DFT results

Compound; Space group; System; Theory; Optical permittivity ε_opt; measured
paraelectric antimony sulfide iodide; -; structure from r2SCAN with the rVV10 vdW correction; r2SCAN with spin-orbit coupling, by independent particles and with the shift to HSE06's gap; 9.68; SbSI (phase not stated): electronic permittivity 10 (along c, 295 K)
BaTe₄O₉; C2/c, monoclinic; -; HSE06+D3; 4.00; -